Q: What does PBEsol ΔSCF on r2SCAN+rVV10 geometries give for a surface Ti atom (bonded to 3 O, and to F of the adsorbate; 0.6 Å above the adsorbate-free surface's top heavy atom) beside adsorbed atomic F on O-terminated TiN(111) (1 ML of O on the sites of the next N layer, with H on one third of the O atoms) (coverage 1.08 × 10¹⁴ cm⁻²) (remark: its lab check passed, but had no case like this; an idealized termination; a bond of the surface opens)?
A: The core-level Ti 2p3/2 binding-energy shift (relative to the substrate's own line) is 1.16 eV.